Relaxed structures from a DFT study of Fe on Si's site at the Si core of the basal 90° Shockley partial in SiC (P63mc)

They can include metastable forms and reference structures, such as a clean host or a free molecule. Learned potentials proposed many of the starting structures, and made any amorphous part.

The defect in the dipole's cell (C448FeSi447, charge -2, net moment 4 μB), relaxed in r2SCAN:
896
Lattice="19.5527 -20.1928 -1.5565 17.7566 20.1928 1.5522 0 0 12.3107" pbc="T T T"
Si 8.975 -2.387 -0.185
C 8.89 -5.504 -0.063
C 17.578 -17.965 -0.015
Si 19.364 -17.343 -0.009
C 19.454 -15.449 -0.011
Si 15.934 -14.8 -0.013
Si 21.24 -14.824 -0.012
C 15.97 -12.905 -0.012
C 21.284 -12.92 -0.013
Si 14.204 -12.28 -0.014
Si 19.511 -12.288 -0.012
Si 24.853 -12.308 -0.019
C 14.205 -10.402 -0.013
C 19.522 -10.395 -0.011
C 24.866 -10.398 -0.014
Si 12.429 -9.794 -0.016
Si 17.743 -9.766 -0.011
Si 23.085 -9.753 -0.012
Si 28.433 -9.759 -0.015
C 12.413 -7.917 -0.02
C 17.722 -7.872 -0.01
C 23.077 -7.844 -0.009
C 28.444 -7.835 -0.007
Si 8.884 -7.355 -0.036
Si 14.172 -7.284 -0.013
Si 19.492 -7.239 -0.009
Si 24.861 -7.193 -0.008
Si 30.237 -7.206 -0.013
C 14.131 -5.405 -0.009
C 19.438 -5.349 -0.007
C 24.833 -5.288 -0.003
C 30.267 -5.3 -0.013
Si 10.645 -4.888 -0.019
Si 5.409 -4.812 -0.021
Si 15.876 -4.748 -0.006
Si 21.206 -4.701 -0.009
Si 32.083 -4.691 -0.008
Si 26.628 -4.615 0.032
C 10.653 -3.056 -0.009
C 5.491 -2.925 -0.019
C 15.774 -2.857 0.001
C 21.087 -2.808 -0.011
C 32.174 -2.792 -0.011
Si 13.991 -2.254 0.003
Si 3.79 -2.237 0.011
Si 19.271 -2.196 -0.005
Si 24.671 -2.097 0.007
Si 30.383 -2.111 -0.023
C 13.784 -0.366 0.027
C 19.053 -0.311 -0.003
C 36.01 -0.304 -0.007
C 26.581 -2.702 0.088
C 4.056 -0.345 0.071
Si 5.931 0.244 0.122
Si 11.992 0.228 0.071
Si 27.17 0.533 0.398
Si 9.406 0.204 1.202
C 8.072 -3.027 1.363
Si 25.076 0.542 1.422
C 8.967 2.095 1.413
C 20.232 -17.979 1.533
Si 22.036 -17.362 1.536
C 22.119 -15.465 1.529
C 16.806 -15.432 1.526
Si 23.918 -14.85 1.522
Si 18.581 -14.81 1.527
C 13.326 -12.882 1.527
C 18.624 -12.912 1.526
C 23.954 -12.939 1.522
Si 16.855 -12.283 1.526
Si 22.178 -12.294 1.525
C 11.55 -10.41 1.525
C 16.861 -10.397 1.526
C 22.192 -10.394 1.527
C 27.54 -10.41 1.524
Si 9.773 -9.808 1.522
Si 15.084 -9.778 1.526
Si 20.409 -9.76 1.528
Si 25.761 -9.752 1.526
C 9.766 -7.941 1.51
C 15.064 -7.893 1.525
C 20.393 -7.86 1.53
C 25.763 -7.833 1.531
Si 11.531 -7.327 1.525
Si 16.826 -7.256 1.528
Si 22.17 -7.221 1.53
Si 27.552 -7.186 1.537
C 6.257 -5.455 1.515
C 11.51 -5.464 1.529
C 16.774 -5.37 1.532
C 22.121 -5.328 1.532
C 27.562 -5.277 1.55
Si 8.03 -4.877 1.457
Si 13.243 -4.788 1.529
Si 18.53 -4.724 1.532
Si 23.898 -4.667 1.531
Si 29.388 -4.656 1.537
C 2.89 -2.87 1.541
C 13.168 -2.896 1.542
C 18.413 -2.831 1.535
C 23.78 -2.776 1.529
C 29.461 -2.766 1.541
Si 6.373 -2.358 1.526
Si 11.397 -2.312 1.526
Si 16.613 -2.216 1.542
Si 21.946 -2.169 1.531
Si 33.118 -2.171 1.53
C 21.684 -0.29 1.53
C 33.367 -0.281 1.504
Si 19.894 0.329 1.54
Si 35.159 0.336 1.526
Si 29.933 0.385 1.523
C 19.721 2.222 1.542
Si 5.179 2.797 1.544
Si 10.752 2.757 1.515
Si 16.155 2.821 1.546
Si 21.469 2.866 1.538
Si 31.85 2.888 1.54
C 5.248 4.698 1.536
C 10.687 4.659 1.531
C 16.067 4.712 1.542
C 21.393 4.753 1.544
C 31.919 4.778 1.542
Si 7.055 5.308 1.509
Si 12.469 5.316 1.54
Si 17.839 5.355 1.542
Si 23.148 5.405 1.548
Si 28.423 5.453 1.542
C 7.078 7.229 1.527
C 12.444 7.225 1.541
C 17.797 7.251 1.543
C 23.116 7.287 1.545
C 28.425 7.323 1.541
Si 10.655 7.855 1.539
Si 16.014 7.87 1.543
Si 21.342 7.887 1.543
Si 26.65 7.914 1.545
C 10.659 9.77 1.543
C 16.007 9.764 1.544
C 21.328 9.767 1.542
C 26.644 9.779 1.537
Si 14.23 10.403 1.545
Si 19.558 10.397 1.543
Si 24.868 10.382 1.539
C 14.253 12.307 1.549
C 19.572 12.288 1.545
C 24.866 12.252 1.534
Si 16.04 12.931 1.548
Si 21.347 12.899 1.542
C 21.39 14.782 1.543
Si 27.665 -2.092 1.601
C 11.156 -0.421 1.592
C 1.346 -0.316 1.55
C 16.391 -0.33 1.559
Si 3.15 0.303 1.567
Si 14.572 0.284 1.583
C 3.352 2.195 1.551
C 14.381 2.177 1.55
C 30.08 2.285 1.555
C 24.898 2.399 1.553
Si 26.657 2.99 1.594
C 26.66 4.852 1.572
C 16.097 14.823 1.551
Si 17.891 15.451 1.55
C 18.006 17.346 1.556
Si 16.254 17.996 1.553
C 28.17 -0.245 1.75
C 6.745 -0.522 1.759
C 8.278 -0.527 2.472
Si 8.809 -2.358 2.906
Si 8.884 -7.341 3.045
C 8.879 -5.479 3.02
Si 10.619 -4.833 3.049
Si 24.68 -2.112 3.042
C 24.378 -0.234 3.006
C 30.822 -0.248 3.024
Si 7.94 2.72 2.972
C 7.954 4.642 3.026
C 17.577 -17.963 3.065
Si 19.363 -17.341 3.069
C 19.453 -15.447 3.067
Si 15.946 -14.784 3.066
Si 21.238 -14.823 3.066
C 15.978 -12.896 3.066
C 21.283 -12.92 3.064
Si 14.207 -12.28 3.067
Si 19.51 -12.288 3.066
Si 24.855 -12.31 3.059
C 14.207 -10.404 3.065
C 19.521 -10.395 3.067
C 24.867 -10.399 3.064
Si 12.432 -9.797 3.063
Si 17.742 -9.767 3.066
Si 23.085 -9.754 3.066
Si 28.434 -9.759 3.066
C 12.419 -7.926 3.059
C 17.721 -7.873 3.067
C 23.077 -7.845 3.069
C 28.444 -7.835 3.076
Si 14.174 -7.285 3.063
Si 19.491 -7.24 3.069
Si 24.861 -7.195 3.069
Si 30.236 -7.204 3.079
C 14.134 -5.406 3.064
C 19.436 -5.351 3.071
C 24.833 -5.289 3.069
C 30.266 -5.292 3.09
Si 5.409 -4.818 3.065
Si 15.876 -4.746 3.071
Si 21.203 -4.704 3.07
Si 32.088 -4.694 3.078
Si 26.625 -4.616 3.074
C 5.497 -2.939 3.073
C 10.576 -2.937 3.056
C 15.771 -2.852 3.078
C 21.081 -2.813 3.07
C 32.187 -2.803 3.082
C 26.57 -2.689 3.073
Si 3.785 -2.247 3.081
Si 13.982 -2.248 3.086
Si 19.268 -2.197 3.074
Si 30.412 -2.107 3.077
C 13.699 -0.366 3.14
C 3.973 -0.349 3.11
C 19.044 -0.313 3.074
C 36.009 -0.302 3.075
Si 5.764 0.241 3.147
Si 0.503 0.322 3.093
Si 17.249 0.311 3.087
Si 22.547 0.36 3.05
Si 32.564 0.359 3.055
C 6.067 2.131 3.067
C 11.662 2.119 3.087
C 17.068 2.205 3.082
C 22.346 2.249 3.081
C 32.71 2.255 3.075
C 27.523 2.379 3.141
Si 13.454 2.782 3.09
Si 18.826 2.843 3.079
Si 24.066 2.934 3.099
Si 34.48 2.869 3.075
Si 29.274 2.993 3.088
C 13.377 4.68 3.081
C 18.739 4.731 3.08
C 24.024 4.809 3.099
C 29.297 4.852 3.08
Si 9.758 5.279 3.065
Si 15.158 5.335 3.082
Si 20.501 5.374 3.081
Si 25.781 5.447 3.101
Si 31.066 5.431 3.079
C 9.758 7.207 3.076
C 15.122 7.238 3.082
C 20.461 7.264 3.082
C 25.767 7.317 3.087
Si 7.978 7.864 3.07
Si 13.334 7.86 3.082
Si 18.684 7.878 3.081
Si 23.993 7.904 3.084
Si 29.309 7.915 3.08
C 13.333 9.765 3.084
C 18.672 9.766 3.082
C 23.982 9.773 3.079
Si 11.554 10.419 3.084
Si 16.899 10.4 3.083
Si 22.211 10.391 3.08
C 11.571 12.338 3.089
C 16.919 12.297 3.086
C 22.217 12.272 3.08
Si 18.699 12.919 3.085
Si 23.991 12.868 3.073
Si 13.367 12.952 3.087
C 13.415 14.848 3.09
C 18.755 14.808 3.087
Si 20.539 15.428 3.085
Si 15.222 15.469 3.09
C 15.333 17.364 3.092
Si 18.911 17.98 3.095
Si 11.822 0.219 3.187
Si 27.876 0.563 3.439
Si 8.339 0.214 4.294
C 8.058 -3.007 4.496
Si 29.973 0.538 4.488
C 8.795 2.081 4.503
C 20.229 -17.978 4.608
Si 22.033 -17.359 4.611
C 22.118 -15.463 4.604
C 16.806 -15.433 4.605
Si 18.581 -14.81 4.607
Si 23.917 -14.849 4.597
C 13.323 -12.888 4.605
C 18.624 -12.912 4.605
C 23.954 -12.938 4.597
Si 16.856 -12.283 4.606
Si 22.178 -12.294 4.603
C 11.55 -10.41 4.602
C 16.861 -10.397 4.606
C 22.191 -10.394 4.605
C 27.539 -10.411 4.601
Si 9.774 -9.81 4.598
Si 15.084 -9.776 4.604
Si 20.409 -9.76 4.606
Si 25.761 -9.751 4.604
C 9.766 -7.944 4.583
C 15.063 -7.89 4.604
C 20.394 -7.859 4.607
C 25.762 -7.831 4.608
Si 11.529 -7.325 4.589
Si 16.825 -7.256 4.606
Si 22.172 -7.22 4.608
Si 27.547 -7.175 4.614
C 6.258 -5.461 4.597
C 11.508 -5.458 4.582
C 16.773 -5.37 4.609
C 22.126 -5.324 4.609
C 27.537 -5.248 4.624
Si 8.021 -4.869 4.556
Si 13.25 -4.799 4.603
Si 18.529 -4.725 4.611
Si 23.906 -4.664 4.608
Si 29.34 -4.596 4.615
C 2.893 -2.864 4.622
C 13.183 -2.918 4.613
C 18.413 -2.832 4.614
C 23.806 -2.765 4.599
C 29.337 -2.626 4.612
Si 11.416 -2.365 4.626
Si 6.377 -2.299 4.609
Si 16.615 -2.217 4.618
Si 21.954 -2.169 4.604
Si 33.129 -2.171 4.613
C 1.361 -0.316 4.643
C 16.405 -0.331 4.625
C 21.688 -0.29 4.586
C 33.375 -0.282 4.606
Si 14.597 0.286 4.641
Si 19.894 0.328 4.605
Si 35.161 0.337 4.617
Si 25.104 0.39 4.594
C 3.367 2.189 4.635
C 14.397 2.18 4.624
C 19.716 2.221 4.617
C 24.95 2.291 4.626
C 30.14 2.394 4.617
Si 10.682 2.684 4.599
Si 5.199 2.782 4.628
Si 16.162 2.824 4.622
Si 21.462 2.864 4.618
Si 31.888 2.933 4.618
C 10.654 4.619 4.611
C 5.255 4.688 4.616
C 16.071 4.714 4.62
C 21.39 4.753 4.62
C 26.656 4.842 4.64
C 31.94 4.81 4.617
Si 7.062 5.295 4.588
Si 12.452 5.295 4.617
Si 17.842 5.356 4.62
Si 23.14 5.418 4.626
Si 28.423 5.445 4.629
C 7.08 7.222 4.605
C 12.436 7.214 4.619
C 17.799 7.252 4.621
C 23.111 7.295 4.622
C 28.424 7.319 4.62
Si 10.653 7.855 4.615
Si 16.015 7.87 4.62
Si 21.339 7.891 4.621
Si 26.65 7.915 4.623
C 10.658 9.77 4.62
C 16.007 9.765 4.622
C 21.326 9.769 4.62
C 26.644 9.778 4.614
Si 14.23 10.405 4.622
Si 19.557 10.397 4.621
Si 24.869 10.385 4.616
C 14.253 12.309 4.625
C 19.571 12.288 4.623
C 24.867 12.257 4.611
Si 16.04 12.932 4.625
Si 21.346 12.899 4.62
C 16.098 14.824 4.627
C 21.389 14.78 4.622
Si 17.892 15.452 4.628
C 18.007 17.349 4.633
Si 16.254 17.996 4.631
Si 27.368 -2.053 4.669
C 6.594 -0.402 4.688
Si 3.177 0.299 4.668
Si 26.666 2.977 4.666
C 11.025 -0.535 4.836
C 26.86 -0.228 4.753
C 9.483 -0.555 5.513
Si 8.975 -2.387 5.971
C 17.576 -17.964 6.144
Si 19.362 -17.343 6.148
C 19.454 -15.449 6.145
Si 15.934 -14.798 6.144
Si 21.24 -14.824 6.144
C 15.972 -12.904 6.143
C 21.284 -12.92 6.143
Si 14.205 -12.279 6.144
Si 19.511 -12.288 6.144
Si 24.852 -12.308 6.136
C 14.205 -10.401 6.142
C 19.521 -10.395 6.144
C 24.866 -10.398 6.142
Si 12.429 -9.794 6.141
Si 17.742 -9.766 6.144
Si 23.084 -9.754 6.144
Si 28.433 -9.758 6.141
C 12.413 -7.916 6.136
C 17.722 -7.872 6.145
C 23.076 -7.845 6.147
C 28.443 -7.833 6.148
Si 8.884 -7.355 6.12
Si 14.172 -7.284 6.143
Si 19.492 -7.239 6.147
Si 24.859 -7.195 6.148
Si 30.235 -7.203 6.141
C 8.89 -5.504 6.092
C 14.131 -5.405 6.146
C 19.438 -5.349 6.148
C 30.264 -5.292 6.137
Si 10.645 -4.888 6.136
Si 5.409 -4.812 6.134
Si 15.877 -4.748 6.149
Si 21.206 -4.702 6.148
Si 32.081 -4.684 6.147
C 10.653 -3.056 6.146
C 5.491 -2.925 6.137
C 21.088 -2.809 6.147
C 32.168 -2.785 6.14
Si 30.374 -2.09 6.14
C 24.239 -0.259 6.114
C 30.685 -0.209 6.079
Si 22.499 0.351 6.137
Si 32.502 0.371 6.124
C 11.688 2.121 6.142
Si 7.951 2.723 6.091
C 7.957 4.645 6.126
Si 9.758 5.283 6.145
Si 7.978 7.864 6.147
C 24.828 -5.29 6.153
Si 26.618 -4.615 6.183
C 15.775 -2.857 6.157
C 26.553 -2.7 6.23
Si 13.991 -2.255 6.159
Si 3.79 -2.237 6.167
Si 19.271 -2.196 6.152
Si 24.648 -2.112 6.168
C 13.784 -0.366 6.183
C 4.055 -0.345 6.228
C 19.055 -0.311 6.156
C 36.011 -0.303 6.154
Si 11.992 0.228 6.227
Si 0.495 0.323 6.17
Si 17.244 0.311 6.168
C 6.098 2.14 6.184
C 17.067 2.204 6.163
C 22.342 2.248 6.15
C 32.703 2.259 6.153
C 27.506 2.371 6.206
Si 13.466 2.794 6.154
Si 18.827 2.84 6.16
Si 24.068 2.933 6.155
Si 29.263 2.948 6.173
Si 34.476 2.867 6.159
C 13.382 4.687 6.156
C 18.739 4.73 6.16
C 24.024 4.808 6.154
C 29.291 4.826 6.164
Si 15.161 5.338 6.157
Si 20.502 5.372 6.161
Si 25.781 5.449 6.174
Si 31.06 5.421 6.16
C 9.759 7.209 6.153
C 15.124 7.239 6.158
C 20.462 7.263 6.16
C 25.766 7.319 6.16
Si 13.335 7.86 6.157
Si 18.684 7.878 6.16
Si 23.994 7.905 6.16
Si 29.309 7.915 6.159
C 13.334 9.763 6.159
C 18.672 9.766 6.16
C 23.982 9.774 6.156
Si 11.556 10.415 6.16
Si 16.899 10.4 6.161
Si 22.211 10.391 6.158
C 11.576 12.329 6.165
C 16.919 12.298 6.164
C 22.217 12.272 6.158
Si 18.699 12.92 6.163
Si 23.992 12.865 6.153
Si 13.369 12.95 6.166
C 13.42 14.846 6.17
C 18.755 14.809 6.165
Si 20.539 15.431 6.164
Si 15.225 15.468 6.168
C 15.34 17.363 6.171
Si 18.913 17.981 6.176
Si 5.93 0.244 6.278
Si 27.179 0.545 6.469
Si 9.406 0.204 7.357
C 8.072 -3.028 7.518
Si 8.03 -4.878 7.612
Si 25.117 0.542 7.574
C 8.967 2.095 7.569
C 20.23 -17.98 7.689
Si 22.035 -17.362 7.692
C 22.119 -15.466 7.685
C 16.804 -15.433 7.682
Si 23.917 -14.85 7.677
Si 18.578 -14.811 7.683
C 13.329 -12.883 7.682
C 18.624 -12.912 7.682
C 23.954 -12.939 7.677
Si 16.855 -12.284 7.682
Si 22.178 -12.294 7.681
C 11.55 -10.411 7.681
C 16.86 -10.398 7.682
C 22.192 -10.394 7.683
C 27.54 -10.41 7.679
Si 9.774 -9.811 7.678
Si 15.084 -9.779 7.682
Si 20.409 -9.76 7.684
Si 25.761 -9.751 7.681
C 9.765 -7.943 7.666
C 15.064 -7.893 7.681
C 20.393 -7.861 7.685
C 25.763 -7.832 7.686
Si 11.53 -7.327 7.681
Si 16.825 -7.257 7.684
Si 22.17 -7.222 7.686
Si 27.55 -7.181 7.692
C 6.257 -5.455 7.671
C 11.51 -5.464 7.684
C 16.774 -5.37 7.687
C 22.121 -5.329 7.688
C 27.558 -5.269 7.702
Si 13.243 -4.788 7.685
Si 18.53 -4.724 7.688
Si 23.899 -4.669 7.692
Si 29.389 -4.656 7.695
C 2.89 -2.87 7.697
C 13.168 -2.896 7.697
C 18.414 -2.832 7.691
C 23.781 -2.778 7.695
C 29.465 -2.778 7.696
Si 6.373 -2.358 7.682
Si 11.397 -2.312 7.681
Si 16.614 -2.216 7.698
Si 21.949 -2.17 7.692
Si 33.111 -2.169 7.687
Si 27.672 -2.075 7.726
C 11.155 -0.421 7.748
C 1.345 -0.316 7.708
C 16.391 -0.331 7.715
C 21.695 -0.29 7.692
C 28.207 -0.31 7.657
C 33.354 -0.278 7.667
Si 3.149 0.303 7.724
Si 14.572 0.284 7.739
Si 19.901 0.329 7.698
Si 35.151 0.337 7.685
Si 29.897 0.4 7.672
C 3.352 2.195 7.707
C 14.381 2.177 7.706
C 19.724 2.222 7.698
C 30.084 2.292 7.697
C 24.908 2.393 7.699
Si 5.179 2.797 7.7
Si 10.752 2.757 7.671
Si 16.155 2.821 7.702
Si 21.474 2.863 7.696
Si 31.844 2.892 7.695
C 5.248 4.697 7.691
C 10.687 4.659 7.686
C 16.067 4.712 7.698
C 21.395 4.751 7.699
C 31.922 4.782 7.696
C 26.656 4.867 7.71
Si 7.055 5.308 7.665
Si 12.469 5.316 7.695
Si 17.839 5.355 7.698
Si 23.151 5.403 7.704
Si 28.427 5.448 7.708
C 7.078 7.229 7.683
C 12.444 7.225 7.697
C 17.797 7.251 7.698
C 23.118 7.286 7.7
C 28.427 7.322 7.697
Si 10.654 7.855 7.694
Si 16.014 7.87 7.699
Si 21.344 7.887 7.699
Si 26.652 7.91 7.701
C 10.658 9.771 7.698
C 16.007 9.764 7.7
C 21.328 9.767 7.697
C 26.644 9.777 7.692
Si 14.23 10.403 7.7
Si 19.559 10.396 7.699
Si 24.869 10.382 7.694
C 14.253 12.307 7.704
C 19.572 12.288 7.7
C 24.866 12.252 7.69
Si 16.04 12.931 7.703
Si 21.347 12.899 7.698
C 16.097 14.824 7.706
C 21.39 14.782 7.699
Si 17.891 15.451 7.706
C 18.006 17.347 7.712
Si 16.254 17.996 7.71
Si 26.667 3 7.758
C 6.745 -0.522 7.914
C 8.278 -0.527 8.627
Si 8.809 -2.358 9.061
Si 7.94 2.72 9.127
C 17.57 -17.965 9.22
Si 19.358 -17.342 9.224
C 19.451 -15.448 9.222
Si 15.941 -14.789 9.221
Si 21.237 -14.823 9.222
C 15.978 -12.899 9.222
C 21.283 -12.92 9.22
Si 14.207 -12.282 9.221
Si 19.51 -12.289 9.221
Si 24.855 -12.31 9.214
C 14.207 -10.404 9.222
C 19.521 -10.395 9.222
C 24.867 -10.399 9.22
Si 12.432 -9.798 9.218
Si 17.741 -9.767 9.222
Si 23.085 -9.753 9.222
Si 28.433 -9.758 9.221
C 12.419 -7.927 9.214
C 17.721 -7.873 9.223
C 23.079 -7.843 9.224
C 28.443 -7.834 9.23
Si 8.884 -7.342 9.2
Si 14.174 -7.285 9.218
Si 19.491 -7.24 9.224
Si 24.863 -7.192 9.225
Si 30.236 -7.206 9.234
C 8.879 -5.48 9.175
C 14.134 -5.406 9.22
C 19.437 -5.351 9.227
C 24.837 -5.286 9.227
C 30.267 -5.301 9.245
Si 5.409 -4.818 9.22
Si 10.619 -4.833 9.204
Si 15.876 -4.747 9.226
Si 21.205 -4.703 9.227
Si 32.085 -4.694 9.232
Si 26.632 -4.601 9.234
C 5.497 -2.94 9.228
C 10.576 -2.937 9.211
C 15.771 -2.853 9.234
C 21.083 -2.813 9.229
C 32.181 -2.803 9.235
C 26.586 -2.674 9.227
Si 3.785 -2.247 9.236
Si 13.981 -2.248 9.241
Si 19.27 -2.197 9.231
Si 24.703 -2.105 9.205
Si 30.396 -2.108 9.234
C 19.047 -0.314 9.23
C 30.778 -0.252 9.177
C 36.001 -0.302 9.233
C 24.415 -0.23 9.165
Si 0.499 0.322 9.249
Si 17.251 0.311 9.242
Si 22.572 0.36 9.211
Si 32.522 0.362 9.217
C 6.067 2.131 9.223
C 11.662 2.119 9.242
C 17.07 2.205 9.238
C 22.354 2.249 9.236
C 32.698 2.254 9.232
Si 13.454 2.782 9.245
Si 18.828 2.843 9.234
Si 29.234 2.942 9.243
Si 34.47 2.867 9.232
C 7.954 4.642 9.182
C 13.377 4.681 9.236
C 18.74 4.731 9.236
C 29.307 4.838 9.235
Si 9.758 5.279 9.221
Si 15.158 5.335 9.238
Si 20.503 5.373 9.237
Si 31.062 5.426 9.236
C 9.758 7.207 9.231
C 15.122 7.238 9.237
C 20.462 7.264 9.237
C 25.769 7.313 9.244
Si 7.978 7.865 9.225
Si 13.333 7.861 9.238
Si 18.685 7.878 9.237
Si 23.997 7.901 9.239
Si 29.311 7.911 9.236
C 13.332 9.765 9.239
C 18.672 9.766 9.237
C 23.983 9.772 9.234
Si 11.553 10.42 9.238
Si 16.899 10.4 9.239
Si 22.213 10.39 9.236
C 11.57 12.34 9.242
C 16.919 12.297 9.241
C 22.217 12.272 9.235
Si 18.699 12.919 9.24
Si 23.991 12.867 9.229
Si 13.366 12.953 9.241
C 13.413 14.849 9.243
C 18.754 14.808 9.243
Si 20.538 15.428 9.24
Si 15.22 15.47 9.244
C 15.329 17.367 9.246
C 13.699 -0.366 9.296
C 3.973 -0.349 9.266
Si 5.764 0.241 9.302
Si 11.822 0.219 9.343
C 27.503 2.433 9.266
Si 24.08 2.928 9.255
C 24.03 4.805 9.252
Si 25.789 5.438 9.259
Si 18.91 17.98 9.251
Fe 27.818 0.432 9.49
Si 8.339 0.214 10.449
C 9.767 -7.945 10.738
Si 11.529 -7.325 10.744
C 11.508 -5.458 10.737
Si 8.021 -4.869 10.711
C 8.058 -3.007 10.651
C 21.694 -0.289 10.739
Si 29.868 0.503 10.654
C 8.795 2.081 10.658
Si 7.062 5.295 10.744
C 20.228 -17.978 10.762
Si 22.032 -17.359 10.765
C 22.118 -15.464 10.759
C 16.803 -15.436 10.761
Si 18.578 -14.812 10.761
Si 23.917 -14.849 10.752
C 13.323 -12.892 10.76
C 18.624 -12.913 10.761
C 23.954 -12.938 10.753
Si 16.855 -12.284 10.761
Si 22.178 -12.294 10.758
C 11.55 -10.411 10.757
C 16.86 -10.397 10.762
C 22.192 -10.394 10.76
C 27.539 -10.411 10.756
Si 9.774 -9.811 10.752
Si 15.084 -9.777 10.759
Si 20.41 -9.759 10.761
Si 25.761 -9.75 10.759
C 15.063 -7.891 10.759
C 20.395 -7.858 10.763
C 25.763 -7.831 10.764
Si 16.825 -7.256 10.762
Si 22.173 -7.218 10.763
Si 27.547 -7.173 10.769
C 6.258 -5.462 10.752
C 16.773 -5.37 10.765
C 22.129 -5.322 10.765
C 27.541 -5.249 10.782
Si 13.249 -4.799 10.759
Si 18.529 -4.725 10.766
Si 23.912 -4.659 10.764
Si 29.347 -4.604 10.773
C 2.892 -2.865 10.777
C 13.182 -2.918 10.769
C 18.412 -2.832 10.769
C 23.817 -2.76 10.757
C 29.356 -2.659 10.774
Si 11.416 -2.365 10.781
Si 6.377 -2.299 10.764
Si 16.615 -2.217 10.773
Si 21.963 -2.166 10.76
Si 33.122 -2.174 10.764
Si 27.41 -2.014 10.823
C 6.594 -0.402 10.843
C 1.36 -0.317 10.797
C 16.404 -0.331 10.779
C 33.354 -0.284 10.76
Si 3.177 0.299 10.822
Si 14.597 0.286 10.796
Si 19.899 0.329 10.759
Si 35.146 0.336 10.771
Si 25.165 0.399 10.758
C 3.366 2.189 10.79
C 14.397 2.18 10.779
C 19.719 2.222 10.772
C 24.948 2.294 10.788
C 30.117 2.369 10.781
Si 10.682 2.685 10.754
Si 5.199 2.782 10.783
Si 16.163 2.824 10.776
Si 21.467 2.865 10.771
Si 26.68 2.948 10.796
Si 31.861 2.917 10.773
C 10.654 4.619 10.766
C 5.255 4.687 10.771
C 16.071 4.714 10.775
C 21.392 4.753 10.775
C 26.659 4.834 10.805
C 31.937 4.801 10.773
Si 12.452 5.296 10.772
Si 17.842 5.356 10.775
Si 23.145 5.415 10.779
Si 28.426 5.431 10.776
C 7.08 7.222 10.76
C 12.436 7.214 10.774
C 17.799 7.252 10.776
C 23.113 7.294 10.777
C 28.427 7.312 10.776
Si 10.652 7.855 10.771
Si 16.015 7.87 10.775
Si 21.341 7.89 10.776
Si 26.653 7.908 10.779
C 10.658 9.771 10.775
C 16.007 9.765 10.777
C 21.327 9.769 10.775
C 26.644 9.774 10.77
Si 14.23 10.405 10.777
Si 19.558 10.397 10.776
Si 24.87 10.383 10.771
C 14.252 12.31 10.78
C 19.571 12.287 10.778
C 24.868 12.256 10.767
Si 16.04 12.932 10.78
Si 21.346 12.898 10.775
C 16.096 14.825 10.782
C 21.389 14.78 10.777
Si 17.89 15.453 10.782
C 18.005 17.35 10.788
Si 16.25 17.996 10.786
C 11.025 -0.535 10.992
C 26.879 -0.253 11.069
C 9.483 -0.555 11.668
Si 7.951 2.723 12.246
C 24.237 -0.246 12.265
C 30.665 -0.231 12.251
Si 0.494 0.323 12.322
Si 17.244 0.311 12.321
Si 22.499 0.355 12.288
Si 32.482 0.362 12.279
C 6.098 2.14 12.339
C 11.688 2.121 12.297
C 17.067 2.204 12.318
C 22.341 2.251 12.308
C 32.694 2.25 12.309
Si 13.466 2.794 12.309
Si 18.827 2.84 12.314
Si 24.068 2.935 12.304
Si 29.254 2.935 12.322
Si 34.469 2.863 12.312
C 7.957 4.645 12.281
C 13.382 4.687 12.311
C 18.74 4.73 12.314
C 24.024 4.809 12.313
C 29.289 4.818 12.323
Si 9.758 5.283 12.3
Si 15.161 5.338 12.312
Si 20.503 5.372 12.314
Si 25.785 5.44 12.329
Si 31.057 5.415 12.311
C 9.759 7.209 12.308
C 15.124 7.239 12.314
C 20.462 7.263 12.315
C 25.767 7.314 12.321
Si 7.978 7.864 12.303
Si 13.335 7.859 12.312
Si 18.684 7.878 12.315
Si 23.995 7.902 12.316
Si 29.309 7.913 12.311
C 13.335 9.763 12.314
C 18.672 9.766 12.315
C 23.983 9.772 12.311
Si 11.556 10.414 12.316
Si 16.899 10.4 12.316
Si 22.212 10.39 12.313
C 11.577 12.326 12.321
C 16.919 12.298 12.318
C 22.217 12.271 12.313
Si 13.369 12.949 12.321
Si 18.699 12.92 12.317
Si 23.992 12.865 12.307
C 13.42 14.844 12.324
C 18.754 14.81 12.32
Si 20.539 15.431 12.319
Si 15.223 15.467 12.323
C 15.336 17.363 12.326
Si 18.912 17.981 12.331
C 27.5 2.356 12.386
